{"compound": "RbKMoCl4Br2", "space_group": "C2, No. 5", "method": "GGA-PBEsol", "remark": "doubtful: the cell and its end members may not have kept one structure", "mixing energy relative to K2MoCl4Br2 and Rb2MoCl4Br2 in the C2/m structure [meV per atom]": 1.438}